crystal  space group  case  functional  remark  result
trigonal MgYAl4  P-3m1, #164  (10-10) slab, 9.5 Å film  GAM  -  computed band gap 0.00 eV
tetragonal CaRhGa3  I4mm, #107  (100) slab, 8.4 Å film  HSE06  -  density of states within about 0.2 eV of the Fermi level 0.420 states/eV per atom
trigonal CrTiHfN3  P3m1, #156  neutral V_Hf center, 24-atom cell  HSE06  not the ground state; doubtful  net spin moment of the cell 11 μB
rhombohedral Lu8O8H7F  R3m, #160  -  r2SCAN  -  formation energy -2.66 eV per atom
trigonal BeCdZnTe3  P3m1, #156  (11-20) slab, 6.4 Å film  PBEsol  -  ionization potential 5.35 eV
Zr2Ga  P63/mmc  neutral Ga vacancy, 36-atom cell  PBEsol  -  density of states within about 0.4 eV of the Fermi level 1.005 states/eV per atom
Ti3Mn5In  Imm2  -  MACE-MPA-0 (machine-learned potential)  -  elastic Debye temperature 370.6 K
monoclinic ordered Sc3Hf0.5Ti1.5N4  Cm, #8  -  r2SCAN  -  volume 12.1 Å³ per atom